With PBEsol+D3(BJ), we obtain for H5NCl2 [Imm2, no. 44] (external pressure of 4 GPa) a calculated minimum direct band gap of 6.076 eV.
With DSH, we obtain for RbC2N2Br [C2/m] a calculated minimum direct band gap of 9.520 eV.
With SCAN0, we obtain for HgPbS [P3m1] a calculated minimum direct band gap of 1.973 eV.
With DD-RSH-CAM, we obtain for 2H delafossite AgAlO2 (uniaxially strained by +1.5% along [1-100]) a calculated minimum direct band gap of 4.745 eV.
Calculations on NaO [C2/m] with HISS yield a calculated minimum direct band gap of 5.176 eV.
With DD-r2SCANH, we obtain for KMgTeI [P3m1, no. 156] a calculated minimum direct band gap of 4.353 eV.
Calculations on RbCdSbBr3Cl3 [P1, no. 1] (+1.6% [100] uniaxial strain, lateral dimensions fixed) with r2SCAN0+SOC yield a calculated minimum direct band gap of 4.554 eV.
With r2SCAN+D3(BJ)-ATM, we obtain for YFI2 [P6_3/mmc, no. 194] (biaxial ε∥ = +3%, (11-20) plane) a calculated minimum direct band gap of 2.983 eV.
With DSH, we obtain for Bi4P2Se3 [P-3m1, no. 164] a calculated minimum direct band gap of 0.509 eV.
With HSE, we obtain for Ca2AgAs [Fm-3m, no. 225] (remark: doubtful: the k-points may have missed a band edge, or a crossing of bands) a calculated minimum direct band gap of 0.327 eV.
As measured, unstrained LiNbO3 (R3c) has a smallest direct gap of 4.3 eV (single crystal, 298 K, direct transition). With r²SCAN, we obtain for ilmenite-type LiNbO3 [R-3, no. 148] (+3% [1-100]/[11-20] shear strain) a calculated minimum direct band gap of 4.328 eV.
With GW (G0W0 from HSE06), we obtain for NBrCl [P-1, no. 2] (biaxial ε∥ = +2.4%, (100) plane) a calculated minimum direct band gap of 5.076 eV.
Calculations on SrN3F [P2_1/m, no. 11] with HSE yield a calculated minimum direct band gap of 5.975 eV.
Calculations on Sc2In2AlN5 [R-3m, no. 166] with GGA-PBEsol yield a calculated minimum direct band gap of 1.900 eV.
With DD-r2SCANH, we obtain for HfZrO4 [I-4m2, no. 119] (biaxial ε∥ = +1.5%, (001) plane) a calculated minimum direct band gap of 6.781 eV.
With BEEF-vdW, we obtain for P2S3 [P21/c] (remark: doubtful: it relaxed to a cell whose proportions differ from the given one's by over 8%) a calculated minimum direct band gap of 2.499 eV.